Calculated properties

[r2SCAN+rVV10] GeNiS (space group Pca21): maximum directional lattice thermal conductivity at 300 K from the Boltzmann transport equation with r2SCAN = 18.96 W/mK
[DFT-PBEsol] Ag3GaIn8 (space group C2), (110) face: surface formation energy = 0.68 J/m²
[DFT (r2SCAN)] InTe6Y3 (space group Cmc21), (110) face: surface formation energy = 0.34 J/m²
[r2SCAN+rVV10] AlInSe3 (space group Cm): G = 18 GPa, Young's modulus (Y) = 45 GPa